DFT results

HSE06 predicts that the As_2O≡Ga• defect near the interface of Al₂O₃ on cation-ended In₀.₅Ga₀.₅As(001) (0.5 Å into the In0.5Ga0.5As from interface 2, the lower cation-terminated (001) face of In0.5Ga0.5As against Al2O3, total charge -1, reaction: Ga-H → H in one of that atom's back bonds) (remark: one path at one site in one model; the bonds that change differ from those named; not checked against measurements) has an energy of the initial state relative to the neutral passivated site alone and an electron at the conduction edge of In0.5Ga0.5As of 0.82 eV, an energy of the transition state relative to the neutral passivated site alone and an electron at the conduction edge of In0.5Ga0.5As of 2.16 eV and an energy of the final state relative to the neutral passivated site alone and an electron at the conduction edge of In0.5Ga0.5As of 1.7 eV.